Computed values

PET-OMAD-S (machine-learned potential) gives Pb2SeTe in Imma a formation enthalpy of -0.43 eV per atom.

RPA@r2SCAN predicts that Sc2RuNi in P4/mmm has a formation enthalpy of -0.57 eV per atom.